Simulation summary

Se at the Σ9 (114)[1-10] symmetric tilt grain boundary in bcc Mo, substituting for Mo 1.5 Å from the boundary plane, one solute atom per 0.84 nm²
functional: r2SCAN
remark: this method missed its lab check
energy of the segregated solute minus that of the solute on a substitutional site in bulk Mo: -1.34 eV

reaction Ru(acac)2(CO)2* → Ru(acac)2(CO)* + CO* on Al-terminated RuAl(100) precovered with 22.3 Ru per nm², 1.61 nm² cell, acac: acetylacetonate
functional: rev-vdW-DF2
remark: this method missed its lab check on clean surfaces' barriers; the program warned about an electronic state; the search may have missed a lower arrangement of the layer; the clean surface was searched harder than the layer; it binds differently on the clean surface
change in transition-state energy from the clean surface, with both energies relative to the gas: -1.75 eV

cubic W (Im-3m, No. 229), step running along [0-11] that results from misorientation towards (100) on the (211) surface, unreconstructed monolayer-high step modeled by a (311) vicinal slab with 7.3 Å terraces, at the W site having 13 neighbors within a radius of 3.28 Å
functional: PBEsol
outward relaxation perpendicular to the vicinal surface relative to the bulk-terminated position: 0.03 Å
mean signed deviation of bond lengths from their bulk values: -0.6 %
occupied d-band center relative to the Fermi level: -3.03 eV

diamond-cubic Ge (Fd-3m), S on Ge's site next to a vacancy of Ge, at the measured lattice, charge +1, spin 1/2, about Cs symmetry, nucleus: Ge with 4 Ge at 2.44 to 2.47 Å, 4.19 Å from the atom with the most spin, mean of 2 alike
functional: HSE06
remark: probably depends on the cell's size; sensitive to the k-mesh
local spin population from Voronoi analysis: 0.038 electrons
s-orbital spin population in the atom's PAW sphere: 0.002 electrons
spin-up minus spin-down p occupation in the atom's PAW sphere: 0.021 electrons
integrated d spin density inside the atomic PAW sphere: 0.001 electrons

the aqueous cleavage of the Ge-Si bond of GeH2(SiH3)-SiH3 (a cluster model of SiGe) by water, 6 further explicit waters, in pure water, an alternative to the lowest path found, direct path with no adduct
functional: LC-ωPBE-D3(BJ)/SMD//B3LYP-D4
remark: this method missed its lab check; rough, as a constrained structure stands in for a saddle; ωB97M-V's barriers for Ge and SiGe are far above those from measured etch rates
largest free energy barrier at 25 °C measured from the reactants or any preceding minimum: 201.6 kJ/mol

AlN (aluminum nitride), Ge–vacancy defect pair (Ge_Al–Va_N), spin-polarized, total moment 1 μB at charge state -1 and 0 μB at charge state -2, not the lowest-energy structure but a metastable one at charge state -1
functional: DD-r2SCAN
remark: one charge is never the lowest (negative U); a lower electronic state was found; such barriers missed their lab check, and real ones can be far lower
classical electron capture barrier at charge -1 from the configuration coordinate diagram: 0.26 eV
non-radiative electron-capture barrier by Marcus theory, starting from charge state -1: 0.21 eV

bare TiSi2 (001) substrate (C54 phase), surface Ti atom (bonded to 8 Si, and to C of the adsorbate; 0.1 Å below the adsorbate-free surface's top heavy atom; one of 2 alike) beside intact adsorbed CF, adsorbed at an areal density of 0.64/nm²
functional: PBEsol ΔSCF on r2SCAN+rVV10 geometries
remark: its lab check passed, but had no case like this; the thin slab distorts; the surface is metastable, as it has a lower form; at best metastable, as a reacted form is lower
Ti 2p3/2 CLS relative to the substrate component: 0.40 eV

transition state of the gas-phase ligand exchange SiH(CH3)2(N(CH3)2) + Al(CH3)3 → Si(CH3)3(N(CH3)2) + AlH(CH3)2, reaction path with 2S+1 = 1
functional: ωB97X-D3(BJ)
absolute value of the imaginary frequency: 125 cm⁻¹
N–Al bond length (additional bond between the reactants): 1.98 Å
N-Al MBO (additional reactant–reactant bond): 0.59
Si–Al bond length (additional bond between the reactants): 2.53 Å
Si-Al MBO (additional reactant–reactant bond): 0.23
Hirshfeld charge of the first reactant fragment: 0.00 e

orthorhombic Mo2C (molybdenum carbide) (Pbcn, No. 60), Bi diffusing by the vacancy mechanism, replacing molybdenum, paired with a molybdenum vacancy, with a < c < b
functional: optB86b-vdW on r2SCAN geometries
remark: not checked against measurements; the host rearranges differently round the pair and the lone vacancy
solute–vacancy binding energy (positive = attractive): 2.77 eV

zinc-blende SiC, Cu substituting for C, q = +2, 1 unpaired spin, without phonon-carrier scattering
functional: PBEsol (partly with r2SCAN force constants) + T-matrix and Boltzmann transport
remark: the same calculation in r2SCAN missed its lab check on dopants that give free carriers; the defect's scattering is probably a little low; leaves out scattering by the defect's spin or reorientation; may not be converged in the phonon mesh; rough, as it's largely extrapolated to long waves; rough, as its electronic state depends on the k-points; sensitive to a small gap between the defect's levels
phonon heat conductivity for 1 × 10²¹ defects per cubic centimeter at 300 K: 39.0 W m⁻¹ K⁻¹

interstitial Ga near the a-HfO2/a-In3GaZn2O8 interface, 0.6 Å into the amorphous In3GaZn2O8 from interface 2, bonded to 6 O at charge +3, Fermi level at the VBM of amorphous In3GaZn2O8, against α-Ga
functional: r2SCAN
remark: one site in one model; includes a wider rearrangement of the stack; not converged with the cell's size; not checked against measurements
defect formation energy in charge state +3: -5.47 eV

hydroxylated anatase TiO2(001), with 4.7 terminal OH per nm², O atom (in C2H7O3Ti; bonded to C and Ti, and to Ti of the surface) of the adsorbed product of the step O-Ti(OMe)3* + H2O → O-Ti(OH)(OMe)2* + MeOH (earlier: Ti(OMe)4 monomer binds at O-H and loses OMe as MeOH), coverage 0.78 per nm²
functional: r2SCAN ΔSCF on r2SCAN+rVV10 geometries
remark: its lab check passed, but had no case like this; the real surface's full reconstruction is left out; the product may have lower forms
binding energy Eb of the oxygen 1s level with respect to the vacuum level of the surface without adsorbates (calibrated to one measured line): 537.24 eV
O 1s CLS relative to the substrate component: 1.59 eV
initial-state component of the O 1s binding energy shift with respect to the substrate line: 0.53 eV
ΔBE_final(O 1s) vs. substrate peak: 1.06 eV